According to DFT-PBE, a neutral Ir vacancy defect in pyrite-type IrTe2 (simulation box of 24 atoms) has a mean density of states in a window of roughly ±0.4 eV centred on EF of 0.516 states/eV per atom.
At the rev-vdW-DF2 level, In2Ga3BN6 (P-6, #174) shows a cell volume per atom of 15.7 Å3/atom.
According to DFT-PBEsol, a (11-20) thin film of InAlN2 (~8 Å thick, indexed on the ordered crystal's axes, outermost In replaced by Ga) has a calculated VBM–CBM gap of 1.29 eV.
According to MACE-MPA-0 (machine-learned potential), C incorporated on the N sublattice (next to 3 Al and 1 In) in ScInAl2N4 (Pm, #6) (sublattice concentration 1/16) has a substitutional energy of 2.87 eV.